Calculated properties

At the r2SCAN meta-GGA level, NbV2SiC4 in P3m1, no. 156 shows a mean atomic volume of 11.8 Å³/atom.